Calculated properties

| formula | case | method | remark | log10 of the forward rate constant in s⁻¹ (200 °C) | log10 of the forward rate constant in s⁻¹ (300 °C) | log10 of the forward rate constant in s⁻¹ (400 °C) |
|---|---|---|---|---|---|---|
| reaction Ru(PhEt)(chd)* → Ru(cyclo[CH2CHCHCHCHCH])(PhEt)* + H* on Ru(10-15) precovered with 1.2 PhEt per nm² | 1.69 nm² cell, PhEt: ethylbenzene, chd: 1,3-cyclohexadiene | harmonic transition-state theory on RPBE//rev-vdW-DF2 | an adsorbate's ring lies on the surface, and has nearly left its metal; may be too fast, as any rise to the separated fragments isn't counted | 7.9 | 8.8 | 9.4 |